DFT results

transition-state theory on HSE06-D3(BJ)//r2SCAN+rVV10 predicts that the reaction tBuCOOH → O2CtBu* + H* (by O-H scission, opening one of the surface's Si-O bonds; tBuCOOH = pivalic acid) on methylated amorphous SiO2 (a model of SiOCH), with 2.8 Si-CH3 and 1.4 OH per nm² (1.45 nm² cell, gas at 10 Pa) (remark: r2SCAN+rVV10 missed its lab check on sticking probabilities; one patch of a glass that a learned potential made; the slab may have a lower form; with estimated vibrations) has a log10[k(250 °C)/s⁻¹] for the adsorbed precursor state reacting of 0.6.

transition-state theory on rev-vdW-DF2//r2SCAN+rVV10 predicts that the reaction PhSH → SPh* + H* (by S-H scission, opening one of the surface's Si-N bonds; PhSH = benzenethiol) on a-Si3N4 surface bearing 4.3 NH2 groups and 4.3 NH groups per nm² (1.16 nm² slab cell, gas phase at 10 Pa) (remark: this method missed its lab check on sticking probabilities; a lower path may exist; its edge-sharing tetrahedra may be unusually reactive; one patch of a glass that a learned potential made; the slab has a lower form; with estimated vibrations) has a log10[k(250 °C)/s⁻¹] for the adsorbed precursor state reacting of 4.8.